Computed values

5-layer stack of MoS2 in AbA BcB CaC BcB CbC stacking, atomic planes listed from the bottom, A/B/C for anions and a/b/c for cations by rev-vdW-DF2 (remark: not checked against measurements) -> spacing between the facing atomic planes of layers 1 and 2 (from the bottom) 3.017 Å, spacing between the facing atomic planes of layers 2 and 3 (from the bottom) 3.016 Å, spacing between the facing atomic planes of layers 3 and 4 (from the bottom) 3.017 Å, spacing between the facing atomic planes of layers 4 and 5 (from the bottom) 3.042 Å
a 5-layer stack of MoSe2 in AbA BcB CaC AbA BcB stacking, sites lettered from the bottom, anions in capitals by r2SCAN+rVV10 -> spacing between the facing atomic planes of layers 1 and 2 (from the bottom) 3.250 Å, spacing between the facing atomic planes of layers 2 and 3 (from the bottom) 3.244 Å, spacing between the facing atomic planes of layers 3 and 4 (from the bottom) 3.244 Å, spacing between the facing atomic planes of layers 4 and 5 (from the bottom) 3.250 Å
4-layer stack of InSe in AbbA CaaC BccB CbbC stacking, atomic planes listed from the bottom, A/B/C for anions and a/b/c for cations by rev-vdW-DF2 (remark: not checked against measurements) -> spacing between the facing atomic planes of layers 1 and 2 (from the bottom) 3.010 Å, spacing between the facing atomic planes of layers 2 and 3 (from the bottom) 3.006 Å, spacing between the facing atomic planes of layers 3 and 4 (from the bottom) 3.083 Å
a 5-layer stack of WSe2 in AbA BcB AbA CaC AcA stacking, sites lettered from the bottom, anions in capitals by optB86b-vdW (remark: not checked against measurements) -> spacing between the facing atomic planes of layers 1 and 2 (from the bottom) 3.197 Å, spacing between the facing atomic planes of layers 2 and 3 (from the bottom) 3.197 Å, spacing between the facing atomic planes of layers 3 and 4 (from the bottom) 3.198 Å, spacing between the facing atomic planes of layers 4 and 5 (from the bottom) 3.188 Å
5-layer stack of BN in Ab Ba Ac Ca Ac stacking, atomic planes listed from the bottom, A/B/C for anions and a/b/c for cations by rev-vdW-DF2 (remark: not checked against measurements) -> spacing between the facing atomic planes of layers 1 and 2 (from the bottom) 3.284 Å, spacing between the facing atomic planes of layers 2 and 3 (from the bottom) 3.260 Å, spacing between the facing atomic planes of layers 3 and 4 (from the bottom) 3.275 Å, spacing between the facing atomic planes of layers 4 and 5 (from the bottom) 3.284 Å
4L WS2 (AbA BaB AbA BaB), atomic planes listed from the bottom, A/B/C for anions and a/b/c for cations by rev-vdW-DF2 (remark: not checked against measurements) -> spacing between the facing atomic planes of layers 1 and 2 (from the bottom) 3.056 Å, spacing between the facing atomic planes of layers 2 and 3 (from the bottom) 3.055 Å, spacing between the facing atomic planes of layers 3 and 4 (from the bottom) 3.056 Å
stack of 3 H-MoTe2 monolayers arranged as AbA BaB AbA, atomic planes listed from the bottom, A/B/C for anions and a/b/c for cations by optB86b-vdW (remark: not checked against measurements) -> spacing between the facing atomic planes of layers 1 and 2 (from the bottom) 3.409 Å, spacing between the facing atomic planes of layers 2 and 3 (from the bottom) 3.409 Å
3-layer stack of GaS in AbbA BccB CbbC stacking, atomic planes listed from the bottom, A/B/C for anions and a/b/c for cations by optB86b-vdW (remark: not checked against measurements) -> spacing between the facing atomic planes of layers 1 and 2 (from the bottom) 3.120 Å, spacing between the facing atomic planes of layers 2 and 3 (from the bottom) 3.150 Å
3-layer stack of GaSe in AbbA CaaC AccA stacking, atomic planes listed from the bottom, A/B/C for anions and a/b/c for cations by LDA (remark: not checked against measurements) -> spacing between the facing atomic planes of layers 1 and 2 (from the bottom) 3.096 Å, spacing between the facing atomic planes of layers 2 and 3 (from the bottom) 3.144 Å
stack of α-In2Se3-type Ga2Se3 (fourfold side up), α-In2Se3-type Ga2Se3 (fourfold side down) and α-In2Se3-type Ga2Se3 (fourfold side up) (bottom to top) in AcBbA BcCaB CbAaC stacking, atomic planes listed from the bottom, A/B/C for anions and a/b/c for cations by r2SCAN+rVV10 (remark: not checked against measurements) -> spacing between the facing atomic planes of layers 1 and 2 (from the bottom) 3.289 Å, spacing between the facing atomic planes of layers 2 and 3 (from the bottom) 3.212 Å
stack of MoSe2, WSe2 and WSe2 (bottom to top) in AbA CaC BcB stacking, stacking order: bottom → top, anions: uppercase, in-plane lattices: strained to match by rev-vdW-DF2 (remark: not checked against measurements) -> spacing between the facing atomic planes of layers 1 and 2 (from the bottom) 3.164 Å, spacing between the facing atomic planes of layers 2 and 3 (from the bottom) 3.184 Å
a stack of α-In2Se3 (fourfold side up), α-In2Se3 (fourfold side down) and α-In2Se3 (fourfold side down) (bottom to top) in AcBbA CbBaC AbBcA stacking, sites lettered from the bottom, anions in capitals by optB86b-vdW (remark: not checked against measurements; rough, as the gap is nearly or fully closed) -> spacing between the facing atomic planes of layers 1 and 2 (from the bottom) 2.954 Å, spacing between the facing atomic planes of layers 2 and 3 (from the bottom) 2.970 Å
3-layer stack of WSi2N4 in AbBcBbA CaAbAaC AbBcBbA stacking, atomic planes listed from the bottom, A/B/C for anions and a/b/c for cations by optB86b-vdW (remark: not checked against measurements) -> spacing between the facing atomic planes of layers 1 and 2 (from the bottom) 2.989 Å, spacing between the facing atomic planes of layers 2 and 3 (from the bottom) 2.989 Å
stack of MoS2, WS2 and WS2 (bottom to top) in AbA CaC BcB stacking, stacking order: bottom → top, anions: uppercase, in-plane lattices: strained to match by optB86b-vdW (remark: not checked against measurements) -> spacing between the facing atomic planes of layers 1 and 2 (from the bottom) 3.051 Å, spacing between the facing atomic planes of layers 2 and 3 (from the bottom) 3.070 Å
3-layer stack of MoSi2N4 in AbBcBbA BcCaCcB CaAbAaC stacking, atomic planes listed from the bottom, A/B/C for anions and a/b/c for cations by r2SCAN+rVV10 -> spacing between the facing atomic planes of layers 1 and 2 (from the bottom) 2.994 Å, spacing between the facing atomic planes of layers 2 and 3 (from the bottom) 2.993 Å